Simulation summary

Task: estimate the r2SCAN meta-GGA result for F substituting for O (site 3 of 6) in BaLaZnNbO6 [P1] (1 in 24).
Answer: net μ$_{spin}$ per cell 1 μ_B and highest spin moment of any atom 0.474 μ_B

Task: estimate the mBEEF result for a neutral Te vacancy (VTe) (next to 3 Pt) in titanium platinum telluride TiPtTe$_{4}$ [#164] (24-atom simulation cell).
Answer: electronic DOS in a window of about ±0.4 eV centered on the Fermi energy 0.512 states/eV per atom

Task: estimate the DFT-LDA result for a Hf atom occupying a Np lattice site (HfNp) in NaCl-type NpP (site fraction 1/16).
Answer: electronic DOS in a window of about ±0.4 eV centered on the Fermi energy 2.868 states/eV per atom, degree of spin polarisation around E$_{F}$ 80.21 %, net μ$_{spin}$ per cell 51.32 μ_B and highest spin moment of any atom 3.024 μ_B

Q: What does DFT-LDA give for the platinum antimonide Pt$_{3}$Sb$_{2}$ [#72]?
A: The electronic DOS in a window of about ±0.2 eV centered on the Fermi energy is 0.319 states/eV per atom.

Task: estimate the HSE06+D3(BJ) result for a neutral Te antisite on the Se site (TeSe) (site 1 of 4) in AlGaTeSe [#156] (48-atom simulation cell).
Answer: calculated widest gap in the density of states around E$_{F}$ 1.135 eV and calculated occupied-unoccupied gap 1.135 eV

Task: estimate the HSE06 hybrid DFT result for a Cu atom occupying a Mg lattice site (CuMg) (site 2 of 2) in magnesium cadmium mercury sulfide Mg$_{2}$Cd$_{2}$HgS$_{5}$ [#1] (site fraction 1/6).
Answer: calculated widest gap in the density of states around E$_{F}$ 1.056 eV, calculated occupied-unoccupied gap 0.862 eV, net μ$_{spin}$ per cell 1 μ_B and highest spin moment of any atom 0.532 μ_B

Task: estimate the MACE-MPA-0 (machine-learned potential) result for the (0 0 1) face of tungsten molybdenum silicide W$_{4}$MoSi$_{10}$ [#12] (14.8-Å-thick slab).
Answer: surface energy per unit area 2.23 J/m2

Q: What does r2SCAN meta-GGA give for a Cu atom occupying a Rh lattice site (CuRh) in Ti-Rh compound Ti$_{5}$Rh$_{3}$ [#229] (site fraction 1/12)?
A: The electronic DOS in a window of about ±0.4 eV centered on the Fermi energy is 1.049 states/eV per atom.

Q: What does GGA-PBEsol give for ZnHgSTe [#115]?
A: The bulk modulus B$_{0}$ is 55 GPa.

Q: What does HSE06 hybrid DFT give for the (001) surface of Sr2Pt2Al3 [C2/m] (19.4 Å film)?
A: The calculated band gap E$_{g}$ is 0.00 eV.

Q: What does vdW-DF give for the (0 1 0) face of Nb-W-Mo compound NbW$_{3}$Mo$_{8}$ [#65] (4.7-Å-thick slab)?
A: The calculated band gap E$_{g}$ is 0.00 eV.

Task: estimate the DFT-LDA result for a neutral P vacancy (VP) in lithium barium phosphide LiBaP [#187] (54 atoms per supercell, pure elements as reference) (remark: doubtful: it includes the strain energy of another functional's geometry).
Answer: energy of formation 3.31 eV

Q: What does GGA-PBEsol give for Tl2Cu2HfSe4 [C2/m]?
A: The bulk modulus B$_{0}$ is 46 GPa.

Task: estimate the mBEEF result for the (11-20) surface of InGa3P3Sb [P3m1] (4.0 Å film).
Answer: electron affinity (EA) 3.81 eV

Q: What does GGA-PBEsol give for the (10$\bar{1}$0) face of barium gold germanide Ba$_{2}$Au$_{6}$Ge$_{3}$ [#189] (13.6-Å-thick slab)?
A: The surface energy per unit area is 0.57 J/m2.

Q: What does GGA-PBEsol give for the neutral As self-interstitial ($\mathrm{As_{i}}$) in Al$_{3}$In$_{4}$AsSb$_{6}$ [#8] (42-atom simulation cell)?
A: The maximum displacement of a host atom from its unrelaxed position is 1.282 angstrom.

Task: estimate the SOGGA result for the Fe-Co-Ni-Pd compound FeCo$_{2}$NiPd [#2].
Answer: calculated band gap E$_{g}$ 0.00 eV

Q: What does r²SCAN+rVV10 give for a neutral Sb vacancy (VSb) (3-fold site) in a sheet of Sb$_{2}$S$_{3}$ (30-atom simulation cell)?
A: The net μ$_{spin}$ per cell is 1 μ_B and the highest spin moment of any atom is 0.188 μ_B.

Q: What does GGA-PBEsol give for a slab model of the (110) surface of Nb-W-Mo compound Nb$_{2}$WMo (≈9 Å thick, Mo → Ta substitution at the outermost Mo sites)?
A: The nearest-neighbor distance averaged over all atoms is 2.725 angstrom, the z$_{max}$ − z$_{min}$ of the atomic positions is 6.820 angstrom and the separation between a replacement atom and the closest atom in the rest of the thin film is 2.793 angstrom.

Task: estimate the r2SCAN meta-GGA result for a neutral Ge vacancy (VGe) (site 1 of 2) in strontium germanide SrGe$_{2}$ [#166] (24-atom simulation cell).
Answer: mean outward relaxation of the nearest neighbours around the defect 0.062 angstrom and maximum displacement of a host atom from its unrelaxed position 0.188 angstrom

Q: What does GGA-PBEsol give for a neutral Cu-on-Pt antisite (next to 2 Cu and 10 Pt) in Pt3Cu [Cmmm] (32-atom cell)?
A: The electronic DOS in a window of about ±0.4 eV centered on the Fermi energy is 0.950 states/eV per atom.

Q: What does r2SCAN meta-GGA give for a F atom occupying an O lattice site (FO) (3-fold site) in MnNa$_{2}$TeO$_{6}$ [#146] (site fraction 1/24)?
A: The length of lattice vector a is 5.155 angstrom, the lattice parameter c is 15.80 angstrom and the relative variation of the volume per atom is 1.330 %.

Task: estimate the HSE06 hybrid DFT result for the (100) surface of Fe7Ni3 [C2/m] (6.3 Å film).
Answer: electronic DOS in a window of about ±0.2 eV centered on the Fermi energy 0.369 states/eV per atom and highest spin moment of any atom 3.373 μ_B

Task: estimate the SevenNet-0 (machine-learned potential) result for the zirconium titanium platinum silicide ZrTi$_{2}$Pt$_{3}$Si$_{3}$ [#156].
Answer: frequency of the lowest Γ-point optical mode (negative values denote imaginary frequencies) 37.38 cm⁻¹